DFT results

At the r2SCAN+rVV10 level, NaZnB2O4F [P21] shows a shear modulus of 26 GPa and a Young's modulus of 70 GPa.
At the r²SCAN level, LiScO2 [I41/amd] shows a shear modulus of 87.3 GPa and a Young's modulus of 214 GPa.